Simulation summary

compound; symmetry; system; theory; remark; result
BaPb3; R-3m; -0.75% biaxial strain in the (0001) plane; PET-OMAD-S (machine-learned potential); -; "E_strain 0.616 meV/atom; mean in-plane normal stress in the tension-positive convention -0.412 GPa"
Hf2ZrTiO8; I-42m, No. 121; +2% uniaxial strain along [110]; PET-OMAD-S (machine-learned potential); -; "E_strain -0.397 meV/atom; axial stress under uniaxial loading (tensile positive) 0.102 GPa"
Mg3Zn3Al4N8; C2, No. 5; -1.5% uniaxial strain along [010]; PBEsol; -; "E_strain 1.495 meV/atom; axial stress under uniaxial loading (tensile positive) -2.850 GPa"
high-temperature clinoenstatite (MgSiO3); C2/c; +1% uniaxial strain along [100], other dimensions held; PBE; -; "E_strain 0.483 meV/atom; axial stress under uniaxial loading (tensile positive) 1.799 GPa"
ordered In0.75Al0.25As; R3m, No. 160; -2.4% biaxial strain in the (0001) plane; PBE+D3(BJ); -; "E_strain 12.12 meV/atom; mean in-plane normal stress in the tension-positive convention -3.076 GPa"
HfSnS3Se; Cm, No. 8; -1% biaxial strain in the (001) plane; PBE+D3(BJ); -; "E_strain 1.459 meV/atom; mean in-plane normal stress in the tension-positive convention -0.956 GPa"
Si2GeN4; P21/m, No. 11; +2% uniaxial strain along [010], other dimensions held; PET-OMAD-S+D3(BJ) (machine-learned potential); -; "E_strain 6.341 meV/atom; axial stress under uniaxial loading (tensile positive) 9.089 GPa"
PbSn2O3; P4/nmm, No. 129; +0.75% uniaxial strain along [001]; LDA; -; "E_strain 0.096 meV/atom; axial stress under uniaxial loading (tensile positive) 0.232 GPa"
ordered Mg0.2Zn0.8S; R3m, No. 160; +1.5% biaxial strain in the (0001) plane; r2SCAN; -; "E_strain 4.075 meV/atom; mean in-plane normal stress in the tension-positive convention 2.114 GPa"
Ge3Si3N8; Pm; +1.5% biaxial strain in the (100) plane, other dimensions held; PET-MAD-S 1.6 (machine-learned potential); -; "E_strain 7.860 meV/atom; mean in-plane normal stress in the tension-positive convention 7.252 GPa"
SnO; -; sheet, +1% biaxial strain in its plane; SevenNet-l3i5 (machine-learned potential); -; "E_strain 1.639 meV/atom; avg. in-plane σ2D (tension > 0) 0.681 N/m"
O2-LiCoO2; P63mc, No. 186; -2.25% biaxial strain in the (0001) plane; PBEsol; -; "E_strain 11.80 meV/atom; mean in-plane normal stress in the tension-positive convention -10.33 GPa"
MnTe; Cmcm; -3% uniaxial strain along [010], other dimensions held; MACE-MPA-0 (machine-learned potential); doubtful: it relaxed to a cell whose proportions differ from the given one's by over 8%; "E_strain 4.603 meV/atom; axial stress under uniaxial loading (tensile positive) -2.061 GPa"
orthorhombic YAlO3; -; +2% uniaxial strain along [001], other dimensions held; PET-OMat-S (machine-learned potential); -; "E_strain 4.535 meV/atom; axial stress under uniaxial loading (tensile positive) 6.864 GPa"
Hg3SSeTe; P3m1, No. 156; -0.8% biaxial strain in the (0001) plane; Stillinger-Weber (force field); -; "E_strain 0.846 meV/atom; mean in-plane normal stress in the tension-positive convention -0.596 GPa"
ordered Zr0.25Ti0.75O2; Cm, No. 8; +3% biaxial strain in the (010) plane; SevenNet-0+D3(BJ) (machine-learned potential); -; "E_strain 15.56 meV/atom; mean in-plane normal stress in the tension-positive convention 6.216 GPa"
Ti2CN; R-3m; +1.2% uniaxial strain along [1-100]; GFN1-xTB (tight binding); -; "E_strain 1.455 meV/atom; axial stress under uniaxial loading (tensile positive) 3.759 GPa"
rock-salt VC; Fm-3m, No. 225; -0.8% biaxial strain in the (001) plane; GFN1-xTB (tight binding); -; "E_strain 1.272 meV/atom; mean in-plane normal stress in the tension-positive convention -3.775 GPa"
Sn3PbGe4Si4; Cm; +0.5% uniaxial strain along [010]; r2SCAN; -; "E_strain 0.193 meV/atom; axial stress under uniaxial loading (tensile positive) 0.548 GPa"
SiGe2N4; P21/m; +6.75% shear strain between [001] and [010]; PET-MAD-S 1.6 (machine-learned potential); -; "E_strain 13.71 meV/atom; shear stress τ 5.579 GPa"
Ga3AlN4; Pm; -3% biaxial strain in the (001) plane, other dimensions held; GFN1-xTB (tight binding); -; "E_strain 18.31 meV/atom; mean in-plane normal stress in the tension-positive convention -8.169 GPa"
W3HfS8; P-6m2; -2% biaxial strain in the (0001) plane; GFN1-xTB (tight binding); -; "E_strain 9.866 meV/atom; mean in-plane normal stress in the tension-positive convention -4.522 GPa"
Ni2Ag3Cu2Ga; Pmmm, No. 47; -1% biaxial strain in the (001) plane; vdW-DF-cx; doubtful: it includes the strain energy of another functional's geometry; E_strain -1.707 meV/atom
Ni6As2P; P-6, No. 174; +2.25% biaxial strain in the (0001) plane; SevenNet-l3i5 (machine-learned potential); -; "E_strain 0.161 meV/atom; mean in-plane normal stress in the tension-positive convention -0.403 GPa"
HfSiC2; R3m, No. 160; -3% biaxial strain in the (0001) plane; PBEsol; doubtful; E_strain 27.42 meV/atom
InGa4P4Sb; R3m, No. 160; +0.5% uniaxial strain along [0001]; r2SCAN; -; "E_strain 0.253 meV/atom; axial stress under uniaxial loading (tensile positive) 0.729 GPa"
Sc2InGaO6; R3, No. 146; +3% uniaxial strain along [1-100]; r2SCAN; -; "E_strain 6.703 meV/atom; axial stress under uniaxial loading (tensile positive) 6.224 GPa"
Sr2TiSnO6; Fm-3m, No. 225; +2% biaxial strain in the (001) plane, other dimensions held; rigid-ion Morse (force field); -; "E_strain 11.09 meV/atom; mean in-plane normal stress in the tension-positive convention 6.591 GPa"
PbHfS3; Pnma, No. 62; -1.5% uniaxial strain along [010]; SevenNet-l3i5 (machine-learned potential); -; "E_strain 1.322 meV/atom; axial stress under uniaxial loading (tensile positive) -1.143 GPa"
AgCoO2; R-3m, No. 166; +3% shear strain between [0001] and [11-20]; PBEsol; -; "E_strain 0.693 meV/atom; shear stress τ 0.693 GPa"
Ba2TiSnO6; P4/mmm, No. 123; -0.75% biaxial strain in the (001) plane; PET-OMat-S (machine-learned potential); -; "E_strain 1.430 meV/atom; mean in-plane normal stress in the tension-positive convention -2.234 GPa"
SrPbZr2O6; Pmm2, No. 25; +0.8% biaxial strain in the (010) plane; MACE-MPA-0 (machine-learned potential); -; "E_strain 1.368 meV/atom; mean in-plane normal stress in the tension-positive convention 1.762 GPa"